Relaxed structures from a DFT study of SiHI2 adsorbed on Si-terminated CoSi2(111) precovered with 9.0 Cl per nm²

They can include metastable forms and reference structures, such as a clean host or a free molecule. Learned potentials proposed many of the starting structures, and made any amorphous part.

A slab (Cl10Co36HI2Si73), relaxed in rev-vdW-DF2 with the first 54 atoms held:
122
Lattice="11.3475 0 0 -5.6737 9.8272 0 0 0 32.5" pbc="T T F"
Si 0 2.184 6
Si 3.783 2.184 6
Si 7.565 2.184 6
Si -1.891 5.46 6
Si 1.891 5.46 6
Si 5.674 5.46 6
Si -3.782 8.735 6
Si 0 8.735 6
Si 3.783 8.735 6
Co 1.891 1.092 6.772
Co 5.674 1.092 6.772
Co 9.456 1.092 6.772
Co 0 4.368 6.772
Co 3.783 4.368 6.772
Co 7.565 4.368 6.772
Co -1.891 7.643 6.772
Co 1.891 7.643 6.772
Co 5.674 7.643 6.772
Si 0 0 7.544
Si 3.783 0 7.544
Si 7.565 0 7.544
Si -1.891 3.276 7.544
Si 1.891 3.276 7.544
Si 5.674 3.276 7.544
Si -3.783 6.552 7.544
Si 0 6.552 7.544
Si 3.783 6.552 7.544
Si 1.891 1.092 9.088
Si 5.674 1.092 9.088
Si 9.456 1.092 9.088
Si 0 4.368 9.088
Si 3.783 4.368 9.088
Si 7.565 4.368 9.088
Si -1.891 7.643 9.088
Si 1.891 7.643 9.088
Si 5.674 7.643 9.088
Co 0 0 9.861
Co 3.783 0 9.861
Co 7.565 0 9.861
Co -1.891 3.276 9.861
Co 1.891 3.276 9.861
Co 5.674 3.276 9.861
Co -3.783 6.552 9.861
Co 0 6.552 9.861
Co 3.783 6.552 9.861
Si 0 2.184 10.633
Si 3.783 2.184 10.633
Si 7.565 2.184 10.633
Si -1.891 5.46 10.633
Si 1.891 5.46 10.633
Si 5.674 5.46 10.633
Si -3.782 8.735 10.633
Si 0 8.735 10.633
Si 3.783 8.735 10.633
Si 0.003 0.017 12.169
Si 3.786 0.027 12.166
Si 1.891 3.289 12.181
Si 5.67 3.266 12.18
Si 9.44 3.264 12.168
Si 0.026 6.543 12.166
Si 7.541 6.533 12.166
Si 3.79 6.552 12.179
Si 1.912 9.817 12.168
Co -0.013 2.208 12.948
Co -1.89 5.441 12.934
Co -3.792 8.74 12.938
Co 0.022 8.744 12.947
Co 3.774 2.214 13.001
Co 7.554 2.156 12.952
Co 5.648 5.435 12.997
Co 1.921 5.46 13.003
Co 3.813 8.736 12.956
Si -1.888 7.643 13.536
Si 1.878 1.094 13.685
Si 5.643 1.089 13.721
Si 9.455 1.091 13.725
Si 0.009 4.399 13.715
Si 7.567 4.357 13.679
Si 5.692 7.619 13.721
Si 1.902 7.656 13.705
Si 3.776 4.369 13.827
Si 7.497 2.139 15.201
Si -0.025 2.267 15.195
Si -1.907 5.468 15.212
Si 0.018 8.745 15.232
Si 3.847 8.712 15.209
Si -3.794 8.755 15.224
Si 3.71 2.182 15.296
Si 5.681 5.418 15.289
Si 1.908 5.527 15.298
Co -1.892 7.664 15.752
Co 1.8 1.106 15.986
Co 7.573 4.31 15.974
Co 1.944 7.715 16.018
Co 5.566 1.095 16.068
Co 9.45 1.1 16.108
Co 0.029 4.472 16.063
Co 5.721 7.561 16.073
Co 3.758 4.375 16.37
Si 7.551 0.029 16.533
Si -1.894 3.287 16.488
Si 5.655 9.815 16.514
Si 1.852 3.329 16.622
Si 5.63 3.253 16.617
Si -3.655 6.53 16.647
Si 3.827 6.543 16.66
Si -0.041 6.697 16.675
Si -2 9.747 16.693
Cl 6.386 0.483 18.242
Cl 1.482 1.917 18.194
Cl 6.997 3.628 18.228
Cl -0.942 4.061 18.205
Cl 5.869 8.581 18.223
Cl 2.822 7.496 18.279
Cl 9.454 1.075 18.401
Si 3.762 4.203 18.744
Cl -3.247 6.484 18.683
Cl -0.139 7.03 18.73
Cl -2.188 9.575 18.778
H 4.239 2.845 19.161
I 1.762 4.392 20.319
I 5.136 5.69 20.267

A slab (Cl10Co36HI2Si73), relaxed in rev-vdW-DF2 with the first 54 atoms held:
122
Lattice="11.3475 0 0 -5.6737 9.8272 0 0 0 32.5" pbc="T T F"
Si 0 2.184 6
Si 3.783 2.184 6
Si 7.565 2.184 6
Si -1.891 5.46 6
Si 1.891 5.46 6
Si 5.674 5.46 6
Si -3.782 8.735 6
Si 0 8.735 6
Si 3.783 8.735 6
Co 1.891 1.092 6.772
Co 5.674 1.092 6.772
Co 9.456 1.092 6.772
Co 0 4.368 6.772
Co 3.783 4.368 6.772
Co 7.565 4.368 6.772
Co -1.891 7.643 6.772
Co 1.891 7.643 6.772
Co 5.674 7.643 6.772
Si 0 0 7.544
Si 3.783 0 7.544
Si 7.565 0 7.544
Si -1.891 3.276 7.544
Si 1.891 3.276 7.544
Si 5.674 3.276 7.544
Si -3.783 6.552 7.544
Si 0 6.552 7.544
Si 3.783 6.552 7.544
Si 1.891 1.092 9.088
Si 5.674 1.092 9.088
Si 9.456 1.092 9.088
Si 0 4.368 9.088
Si 3.783 4.368 9.088
Si 7.565 4.368 9.088
Si -1.891 7.643 9.088
Si 1.891 7.643 9.088
Si 5.674 7.643 9.088
Co 0 0 9.861
Co 3.783 0 9.861
Co 7.565 0 9.861
Co -1.891 3.276 9.861
Co 1.891 3.276 9.861
Co 5.674 3.276 9.861
Co -3.783 6.552 9.861
Co 0 6.552 9.861
Co 3.783 6.552 9.861
Si 0 2.184 10.633
Si 3.783 2.184 10.633
Si 7.565 2.184 10.633
Si -1.891 5.46 10.633
Si 1.891 5.46 10.633
Si 5.674 5.46 10.633
Si -3.782 8.735 10.633
Si 0 8.735 10.633
Si 3.783 8.735 10.633
Si 0.024 0.038 12.163
Si 3.785 0.016 12.163
Si 7.571 0.05 12.152
Si -1.884 3.269 12.187
Si 1.893 3.278 12.193
Si 5.665 3.278 12.175
Si -3.756 6.523 12.176
Si 0.006 6.524 12.172
Si 3.781 6.522 12.162
Co -3.758 8.745 12.927
Co -0.003 8.756 12.89
Co 3.795 8.768 12.905
Co -0.006 2.202 13.02
Co 3.781 2.171 12.973
Co 7.555 2.221 12.96
Co -1.859 5.432 13.008
Co 5.669 5.448 12.998
Co 1.893 5.444 13.079
Si 1.897 7.694 13.494
Si 5.681 7.664 13.526
Si 1.876 1.088 13.73
Si 5.689 1.079 13.725
Si 9.431 1.089 13.725
Si -1.878 7.645 13.661
Si -0.003 4.344 13.843
Si 3.806 4.332 13.762
Si 7.574 4.385 13.761
Si 0.107 8.663 15.144
Si 3.785 2.101 15.237
Si 7.538 2.216 15.222
Si -3.763 8.691 15.203
Si 3.777 8.712 15.214
Si -0.08 2.12 15.326
Si 5.647 5.37 15.304
Si -1.861 5.462 15.31
Si 1.939 5.22 15.353
Co 1.958 7.422 15.701
Co 5.679 7.587 15.736
Co -1.821 7.654 15.946
Co 9.315 1.024 16.044
Co 5.776 0.945 16.086
Co 1.811 1.043 16.072
Co 3.843 4.193 16.128
Co 7.601 4.416 16.103
Co -0.005 4.314 16.395
Si -1.872 9.785 16.452
Si 9.433 3.266 16.635
Si 0.123 6.522 16.57
Si 3.843 6.508 16.641
Si 5.58 9.684 16.648
Si 1.831 3.162 16.728
Si 5.716 3.17 16.73
Si -3.793 6.674 16.679
Si 1.914 9.441 16.728
Cl -0.895 7.579 18.141
Cl 2.691 0.419 18.211
Cl 9.064 1.944 18.244
Cl 5.601 1.515 18.299
Cl 6.788 4.244 18.295
Cl 3.105 3.68 18.357
Cl 4.127 6.552 18.697
Cl -3.827 7.06 18.745
Cl 5.389 9.435 18.691
Si -0.187 4.439 18.77
Cl 2.003 9.068 18.776
H -1.607 4.71 19.169
I 0.411 2.518 20.321
I 0.952 6.075 20.353

A slab (Cl10Co36HI2Si73), relaxed in rev-vdW-DF2 with the first 54 atoms held:
122
Lattice="11.3475 0 0 -5.6737 9.8272 0 0 0 32.5" pbc="T T F"
Si 0 2.184 6
Si 3.783 2.184 6
Si 7.565 2.184 6
Si -1.891 5.46 6
Si 1.891 5.46 6
Si 5.674 5.46 6
Si -3.782 8.735 6
Si 0 8.735 6
Si 3.783 8.735 6
Co 1.891 1.092 6.772
Co 5.674 1.092 6.772
Co 9.456 1.092 6.772
Co 0 4.368 6.772
Co 3.783 4.368 6.772
Co 7.565 4.368 6.772
Co -1.891 7.643 6.772
Co 1.891 7.643 6.772
Co 5.674 7.643 6.772
Si 0 0 7.544
Si 3.783 0 7.544
Si 7.565 0 7.544
Si -1.891 3.276 7.544
Si 1.891 3.276 7.544
Si 5.674 3.276 7.544
Si -3.783 6.552 7.544
Si 0 6.552 7.544
Si 3.783 6.552 7.544
Si 1.891 1.092 9.088
Si 5.674 1.092 9.088
Si 9.456 1.092 9.088
Si 0 4.368 9.088
Si 3.783 4.368 9.088
Si 7.565 4.368 9.088
Si -1.891 7.643 9.088
Si 1.891 7.643 9.088
Si 5.674 7.643 9.088
Co 0 0 9.861
Co 3.783 0 9.861
Co 7.565 0 9.861
Co -1.891 3.276 9.861
Co 1.891 3.276 9.861
Co 5.674 3.276 9.861
Co -3.783 6.552 9.861
Co 0 6.552 9.861
Co 3.783 6.552 9.861
Si 0 2.184 10.633
Si 3.783 2.184 10.633
Si 7.565 2.184 10.633
Si -1.891 5.46 10.633
Si 1.891 5.46 10.633
Si 5.674 5.46 10.633
Si -3.782 8.735 10.633
Si 0 8.735 10.633
Si 3.783 8.735 10.633
Si -1.873 3.283 12.163
Si 1.886 3.306 12.167
Si 5.683 3.322 12.153
Si -3.76 6.548 12.171
Si 0.015 6.547 12.192
Si 3.789 6.546 12.186
Si -1.879 9.801 12.161
Si 1.897 9.806 12.168
Si 5.656 9.8 12.173
Co -0.011 2.182 12.94
Co 3.787 2.21 12.915
Co 7.584 2.204 12.897
Co -1.88 5.439 12.967
Co 1.913 5.471 13.028
Co 5.694 5.495 12.953
Co -3.771 8.723 12.973
Co 3.755 8.711 13.007
Co 0.015 8.716 13.063
Si 5.681 1.137 13.501
Si 1.896 1.103 13.55
Si 9.445 1.09 13.679
Si 0.024 4.36 13.727
Si 3.817 4.36 13.732
Si 7.55 4.352 13.726
Si -1.91 7.61 13.734
Si 5.669 7.664 13.747
Si 1.904 7.613 13.842
Si 7.445 2.115 15.157
Si -0.039 2.151 15.219
Si 3.785 2.169 15.23
Si -1.905 5.372 15.223
Si 5.687 5.51 15.207
Si 1.979 5.387 15.341
Si -0.033 8.507 15.331
Si -3.765 8.679 15.269
Si 3.733 8.746 15.313
Co 5.606 0.872 15.712
Co 1.876 1.072 15.766
Co 9.36 1.106 15.971
Co 7.427 4.227 16.093
Co 0.062 4.325 16.066
Co 3.94 4.301 16.065
Co -1.957 7.484 16.071
Co 5.637 7.71 16.083
Co 1.901 7.586 16.404
Si 9.407 3.245 16.463
Si -1.958 9.788 16.603
Si 1.751 9.791 16.608
Si -0.01 0.133 16.659
Si 1.979 3.171 16.704
Si 0.035 6.452 16.682
Si 7.522 6.458 16.678
Si 3.815 6.563 16.656
Si 5.638 2.868 16.768
Cl 8.419 0.949 18.221
Cl -0.852 3.718 18.225
Cl 4.209 5.207 18.228
Cl 6.527 7.563 18.239
Cl 7.585 4.798 18.295
Cl -1.285 6.952 18.301
Cl 3.338 0.086 18.634
Cl 0.081 0.584 18.697
Cl 5.556 2.486 18.819
Cl 2.092 3.106 18.793
Si 1.9 7.473 18.795
H 1.435 6.118 19.234
I 0.529 8.966 20.32
I 3.892 7.704 20.372

A slab (Cl10Co36HI2Si73), relaxed in rev-vdW-DF2 with the first 54 atoms held:
122
Lattice="11.3475 0 0 -5.6737 9.8272 0 0 0 32.5" pbc="T T F"
Si 0 2.184 6
Si 3.783 2.184 6
Si 7.565 2.184 6
Si -1.891 5.46 6
Si 1.891 5.46 6
Si 5.674 5.46 6
Si -3.782 8.735 6
Si 0 8.735 6
Si 3.783 8.735 6
Co 1.891 1.092 6.772
Co 5.674 1.092 6.772
Co 9.456 1.092 6.772
Co 0 4.368 6.772
Co 3.783 4.368 6.772
Co 7.565 4.368 6.772
Co -1.891 7.643 6.772
Co 1.891 7.643 6.772
Co 5.674 7.643 6.772
Si 0 0 7.544
Si 3.783 0 7.544
Si 7.565 0 7.544
Si -1.891 3.276 7.544
Si 1.891 3.276 7.544
Si 5.674 3.276 7.544
Si -3.783 6.552 7.544
Si 0 6.552 7.544
Si 3.783 6.552 7.544
Si 1.891 1.092 9.088
Si 5.674 1.092 9.088
Si 9.456 1.092 9.088
Si 0 4.368 9.088
Si 3.783 4.368 9.088
Si 7.565 4.368 9.088
Si -1.891 7.643 9.088
Si 1.891 7.643 9.088
Si 5.674 7.643 9.088
Co 0 0 9.861
Co 3.783 0 9.861
Co 7.565 0 9.861
Co -1.891 3.276 9.861
Co 1.891 3.276 9.861
Co 5.674 3.276 9.861
Co -3.783 6.552 9.861
Co 0 6.552 9.861
Co 3.783 6.552 9.861
Si 0 2.184 10.633
Si 3.783 2.184 10.633
Si 7.565 2.184 10.633
Si -1.891 5.46 10.633
Si 1.891 5.46 10.633
Si 5.674 5.46 10.633
Si -3.782 8.735 10.633
Si 0 8.735 10.633
Si 3.783 8.735 10.633
Si -1.885 3.266 12.133
Si 1.873 3.26 12.145
Si 5.667 3.266 12.129
Si 3.779 6.535 12.141
Si 7.575 6.525 12.139
Si -1.9 9.795 12.137
Si 1.888 9.801 12.134
Si 5.675 9.8 12.141
Si -0.009 6.524 12.152
Co -0.019 2.164 13.026
Co 3.754 2.159 12.998
Co 7.549 2.167 12.996
Co 1.871 5.443 13.013
Co 5.658 5.435 13.012
Co -3.789 8.692 13.03
Co -0.018 8.711 13.016
Co 3.757 8.701 13.017
Co -1.889 5.431 13.055
Si 1.88 1.061 13.527
Si 5.662 1.098 13.505
Si 9.449 1.067 13.505
Si 3.772 4.36 13.53
Si 7.56 4.36 13.527
Si 5.667 7.627 13.546
Si 0.016 4.346 13.621
Si -1.882 7.625 13.588
Si 1.887 7.625 13.579
Si 4.519 2.589 15.235
Si 8.299 2.58 15.226
Si 0.734 9.214 15.17
Si 0.738 2.55 15.298
Si -1.13 5.881 15.307
Si 2.584 5.867 15.281
Si 6.399 5.852 15.299
Si -3.029 9.1 15.314
Si 4.477 9.089 15.31
Co 2.652 1.47 15.568
Co 6.423 1.533 15.594
Co 10.205 1.464 15.559
Co 4.503 4.787 15.601
Co 8.322 4.779 15.593
Co 6.414 8.042 15.622
Co -1.072 8.079 15.706
Co 2.551 8.067 15.723
Co 0.739 4.686 15.795
Si 0.749 0.394 16.597
Si 4.534 0.46 16.613
Si 8.312 0.468 16.614
Si -1.249 3.587 16.59
Si 2.724 3.587 16.605
Si 6.427 3.695 16.603
Si -3.029 6.948 16.621
Si 4.503 6.941 16.634
Si 0.754 7.637 17.177
Cl 0.74 5.612 17.866
Cl 0.725 0.392 18.665
Cl 4.292 0.617 18.656
Cl 8.545 0.629 18.66
Cl -1.346 3.502 18.662
Cl 2.794 3.501 18.677
Cl 6.391 3.699 18.675
Cl -3.031 6.936 18.697
Cl 4.468 6.919 18.71
Cl 0.761 8.239 19.185
H 7.293 5.405 21.099
I -0.877 5.758 21.765
I 8.107 2.379 22.012
Si 8.251 4.81 22.09

A slab (Cl10Co36Si72), relaxed in rev-vdW-DF2 with the first 54 atoms held:
118
Lattice="11.3475 0 0 -5.6737 9.8272 0 0 0 32.5" pbc="T T F"
Si 0 2.184 6
Si 3.783 2.184 6
Si 7.565 2.184 6
Si -1.891 5.46 6
Si 1.891 5.46 6
Si 5.674 5.46 6
Si -3.782 8.735 6
Si 0 8.735 6
Si 3.783 8.735 6
Co 1.891 1.092 6.772
Co 5.674 1.092 6.772
Co 9.456 1.092 6.772
Co 0 4.368 6.772
Co 3.783 4.368 6.772
Co 7.565 4.368 6.772
Co -1.891 7.643 6.772
Co 1.891 7.643 6.772
Co 5.674 7.643 6.772
Si 0 0 7.544
Si 3.783 0 7.544
Si 7.565 0 7.544
Si -1.891 3.276 7.544
Si 1.891 3.276 7.544
Si 5.674 3.276 7.544
Si -3.783 6.552 7.544
Si 0 6.552 7.544
Si 3.783 6.552 7.544
Si 1.891 1.092 9.088
Si 5.674 1.092 9.088
Si 9.456 1.092 9.088
Si 0 4.368 9.088
Si 3.783 4.368 9.088
Si 7.565 4.368 9.088
Si -1.891 7.643 9.088
Si 1.891 7.643 9.088
Si 5.674 7.643 9.088
Co 0 0 9.861
Co 3.783 0 9.861
Co 7.565 0 9.861
Co -1.891 3.276 9.861
Co 1.891 3.276 9.861
Co 5.674 3.276 9.861
Co -3.783 6.552 9.861
Co 0 6.552 9.861
Co 3.783 6.552 9.861
Si 0 2.184 10.633
Si 3.783 2.184 10.633
Si 7.565 2.184 10.633
Si -1.891 5.46 10.633
Si 1.891 5.46 10.633
Si 5.674 5.46 10.633
Si -3.782 8.735 10.633
Si 0 8.735 10.633
Si 3.783 8.735 10.633
Si -1.877 3.252 12.176
Si 1.895 3.268 12.171
Si 5.695 3.254 12.173
Si -3.763 6.537 12.16
Si 0.021 6.547 12.162
Si 3.807 6.556 12.173
Si -5.668 9.825 12.174
Si -1.878 9.82 12.161
Si 1.922 9.826 12.174
Co -1.854 5.449 12.943
Co -3.782 8.709 12.94
Co 0.008 8.752 12.94
Co -0.004 2.19 12.993
Co 3.804 2.171 12.984
Co 7.575 2.154 12.997
Co 1.897 5.448 12.979
Co 5.69 5.462 12.978
Co 3.818 8.739 12.995
Si 1.898 1.071 13.576
Si 3.793 4.364 13.597
Si 7.59 4.369 13.581
Si -1.88 7.639 13.621
Si 1.891 7.648 13.583
Si 5.666 1.082 13.758
Si 9.465 1.087 13.785
Si 0.015 4.381 13.754
Si 5.697 7.624 13.753
Si -1.885 5.462 15.24
Si -3.766 8.727 15.237
Si 0.01 8.725 15.237
Si 3.818 2.15 15.328
Si 7.521 2.093 15.288
Si -0.039 2.267 15.286
Si 1.865 5.447 15.322
Si 5.693 5.49 15.322
Si 3.89 8.731 15.286
Co 1.849 1.13 15.807
Co 7.559 4.298 15.814
Co 3.791 4.362 15.823
Co 1.965 7.661 15.816
Co -1.881 7.643 15.877
Co 5.634 1.039 16.116
Co -0.008 4.429 16.11
Co 5.744 7.621 16.109
Co 9.464 1.09 16.168
Si 0.08 0.069 16.591
Si 9.365 3.303 16.594
Si 1.921 9.725 16.601
Si 1.937 3.271 16.676
Si 5.656 3.312 16.68
Si -3.701 6.432 16.694
Si 3.764 6.512 16.679
Si 0.07 6.676 16.694
Si -2.033 9.82 16.697
Cl 6.402 0.425 18.278
Cl -0.931 4.061 18.273
Cl 5.88 8.609 18.273
Cl 9.445 1.091 18.458
Cl 2.15 3.146 18.743
Cl 5.66 3.555 18.746
Cl 3.559 6.383 18.746
Cl -3.449 6.233 18.756
Cl 0.122 6.991 18.756
Cl -2.334 9.7 18.758
